Calculated properties

compound  space group  system  functional  remark  surface formation energy [J/m^2]
ZrCo2Si2 (105) surface  I4/mmm  spin polarisation off  r2SCAN  -  2.3
Zn12ZrGe5O24 (10-1) surface  P1  -  r2SCAN  -  1.0
Ti6Ga2C  P-3m1  (0001) surface  r2SCAN  -  1.9
ZrSbH  P-6m2  (20-21) surface  r2SCAN  -  1.2
BaMgTe2 (100) surface  Pnma  -  r2SCAN  -  0.5
PbCuAsO4  P-1  (011) surface  r2SCAN  -  0.3
Ti4NiC2 (001) surface  I4/mmm  -  r2SCAN  -  2.2
Lu17Al6MoO36 (101) surface  P1  -  r2SCAN  may be polar  1.7
Fe5Ni2 (105) surface  I4/mmm  -  r2SCAN  -  2.5
Cu6ZnAl3 (101) surface  P2_1/m  -  r2SCAN  -  1.2
In32BP31  P-43m  (211) surface  r²SCAN+rVV10  -  1.0
Sm3Cu6Sn5 (011) surface  Immm  -  r2SCAN  -  0.9
HfTi2N2 (010) surface  Immm  -  r2SCAN  -  1.9
ordered Mg0.5Zn0.5TiO3 (0001) surface  R3  -  r2SCAN  -  1.0
CuHg2InS4 (100) surface  Pmn2_1  -  r2SCAN  -  0.3
Ba7Ir6O19  C2/m  (001) surface  r2SCAN  -  0.6
RhPt3 (112) surface  I4/mmm  -  r2SCAN  -  1.8
CaCu2Sn2  C2/m  (40-1) surface  r2SCAN  -  0.7
Tb2Pt9Ge3  C2/c  (10-1) surface  r2SCAN  -  1.5
Ba4Sn11IrO16 (001) surface  P1  -  r2SCAN  may be polar  0.5
MnZrO3  R-3  (10-14) surface  r2SCAN  -  0.9
ZnIn2SnP4  I-42m  (101) surface  r2SCAN  -  0.8
Zr3Bi (112) surface  I-4  -  r2SCAN  -  1.4
Sr2PbO4 (111) surface  Pbam  -  r2SCAN  -  0.8